1. oxygen vacancy in amorphous indium–gallium–zinc oxide (In:Ga:Zn atomic ratio 2:1:2), 161-atom supercell, sample 1, EF at the CBM, referenced to ½O2: HSE06 (relaxed in HSE06) (remark: a learned potential made the glass; not checked against measurements) formation energy at the most stable site (charge +2) 1.77 eV, formation energy at the most stable site (charge 0) 2.65 eV
2. a-Ga2O3:H_i, 180-atom supercell, sample 5, EF at the CBM, referenced to ½H2: r2SCAN (remark: a learned potential made the glass; not checked against measurements; includes a lasting rearrangement of the glass) formation energy at the most stable site (charge -1, as a hydroxyl beside two trapped electrons) -0.31 eV
3. a-In2O3:H_i, 180-atom supercell, sample 5, EF at the CBM, referenced to ½H2: DD-PBE0 (remark: a learned potential made the glass; not checked against measurements) formation energy at the most stable site (charge +1) -1.42 eV, formation energy at the most stable site (charge -1, counting only the hydride at -1) 0.80 eV, formation energy at the most stable site (charge -1, as a hydroxyl beside two trapped electrons) 0.03 eV
4. interstitial H in amorphous In-Zn oxide (In:Zn = 2:1), 168-atom sample no. 7, Fermi level at the conduction band minimum, against ½H2: DD-PBE0 (remark: a learned potential made the glass; not checked against measurements; includes a lasting rearrangement of the glass) formation energy at the most stable site (charge -1, as a hydroxyl beside two trapped electrons) 0.00 eV
5. an O vacancy in amorphous In-Ga-Zn oxide (In:Ga:Zn = 3:2:1), 174-atom sample no. 6, Fermi level at the conduction band minimum, against ½O2: DD-PBE0 (remark: a learned potential made the glass; not checked against measurements) formation energy at the most stable site (charge +2) 2.63 eV, formation energy at the most stable site (charge 0) 2.60 eV
6. H_i in a-In-Ga-Zn-O (In:Ga:Zn = 5:1:6), average over samples, Fermi energy at the conduction band bottom, with respect to ½H2: DD-PBE0 (remark: a learned potential made the glass; not checked against measurements) formation energy at the most stable site (charge +1) -0.87 eV, formation energy at the most stable site (charge -1, counting only the hydride at -1) 0.47 eV
7. oxygen vacancy in amorphous indium–gallium–zinc oxide (In:Ga:Zn atomic ratio 1:3:6), 154-atom supercell, sample 8, EF at the CBM, referenced to ½O2: HSE06 (relaxed in HSE06) (remark: a learned potential made the glass; not checked against measurements) formation energy at the most stable site (charge +2) 2.61 eV, formation energy at the most stable site (charge 0) 2.57 eV
8. an O vacancy in amorphous Ga-Zn oxide (Ga:Zn = 2:1), 168-atom sample no. 4, Fermi level at the conduction band minimum, against ½O2: HSE06 (remark: a learned potential made the glass; not checked against measurements) formation energy at the most stable site (charge +2) 3.54 eV, formation energy at the most stable site (charge 0) 2.85 eV
9. hydrogen interstitial (H_i) in amorphous In-Zn oxide with In:Zn = 1:3, 153-atom supercell, sample 1, EF at the CBM, referenced to ½H2: DD-PBE0 (remark: a learned potential made the glass; not checked against measurements) formation energy at the most stable site (charge +1) -0.89 eV, formation energy at the most stable site (charge -1, counting only the hydride at -1) 0.75 eV
10. vacant O site in low-density amorphous InGaZnO4 (mass density 5.24 g/cm³), 168-atom supercell, sample 4, EF at the CBM, referenced to ½O2: HSE06 (remark: a learned potential made the glass; not checked against measurements) formation energy at the most stable site (charge +2) 2.27 eV, formation energy at the most stable site (charge 0) 2.59 eV
11. H_i in a-In-Ga-Zn-O (In:Ga:Zn = 1:3:2), 168-atom supercell, sample 5, EF at the CBM, referenced to ½H2: HISS (remark: a learned potential made the glass; not checked against measurements; includes a lasting rearrangement of the glass) formation energy at the most stable site (charge -1, as a hydroxyl beside two trapped electrons) 0.05 eV
12. H_i in a-In-Ga-Zn-O (In:Ga:Zn = 1:4:1), 174-atom supercell, sample 7, EF at the CBM, referenced to ½H2: HISS (remark: a learned potential made the glass; not checked against measurements; includes a lasting rearrangement of the glass) formation energy at the most stable site (charge -1, as a hydroxyl beside two trapped electrons) 0.16 eV
13. hydrogen interstitial (H_i) in amorphous Ga-Zn oxide with Ga:Zn = 1:5, 150-atom supercell, sample 7, EF at the CBM, referenced to ½H2: r2SCAN (remark: a learned potential made the glass; not checked against measurements; the trap may ionise in a larger cell; includes a lasting rearrangement of the glass) formation energy at the most stable site (charge -1, as a hydroxyl beside two trapped electrons) 0.14 eV
14. hydrogen interstitial (H_i) in amorphous In-Ga oxide with In:Ga = 1:2, 180-atom supercell, sample 7, EF at the CBM, referenced to ½H2: HSE06 (remark: a learned potential made the glass; not checked against measurements) formation energy at the most stable site (charge +1) -0.83 eV, formation energy at the most stable site (charge -1, counting only the hydride at -1) 0.56 eV, formation energy at the most stable site (charge -1, as a hydroxyl beside two trapped electrons) 0.17 eV
15. interstitial H in amorphous In-Ga-Zn oxide (In:Ga:Zn = 1:1:2), 162-atom sample no. 8, Fermi level at the conduction band minimum, against ½H2: HSE06 (remark: a learned potential made the glass; not checked against measurements) formation energy at the most stable site (charge +1) -0.86 eV, formation energy at the most stable site (charge -1, counting only the hydride at -1) 0.65 eV
16. H_i in a-In-Ga-Zn-O (In:Ga:Zn = 2:3:1), 174-atom supercell, sample 5, EF at the CBM, referenced to ½H2: HSE06 (relaxed in HSE06) (remark: a learned potential made the glass; not checked against measurements; includes a lasting rearrangement of the glass) formation energy at the most stable site (charge -1, as a hydroxyl beside two trapped electrons) 0.29 eV